Simulation summary

| compound | case | theory | remark | In 3d BE shift vs. mean In BE of the defect-free film [eV] |
|---|---|---|---|---|
| amorphous InGaZnO4 of low density (5.24 g/cm³) | In atom (with a share of the trapped electrons; neighbours O at 2.15, 2.26 and 2.30 Å; nearest metal In at 2.97 Å; 2.27 Å from the defect) at an O vacancy holding one H (charge -1; as H on metal; the missing O was bonded to 2 In and 2 Zn; nearest metals Zn at 2.1 Å, In at 2.2 Å, In at 2.3 Å, Zn at 2.3 Å and Ga at 3.4 Å) | r2SCAN ΔSCF | not checked against measurements; a learned potential made the glass; it may ionize in a larger cell; metals trap two of the electrons, and in HSE06 such forms are almost never as stable as charge +1; without the cell's charged background, about 0.2 eV higher per unit of positive charge | -0.26 |
| glassy In2O3 | In atom (neighbours O at 2.05, 2.13, 2.17 and 2.20 Å; H at 1.82 Å; nearest metal In at 3.24 Å; 1.82 Å from the defect) at interstitial H (charge -1; as H on metal; nearest metals In at 1.8 Å, In at 2.0 Å, In at 2.5 Å, In at 3.3 Å and In at 3.7 Å) | LAK ΔSCF on r2SCAN geometries | not checked against measurements; a learned potential made the glass; usually not the lowest form at this charge; without the cell's charged background, about 0.2 eV higher per unit of positive charge | -0.12 |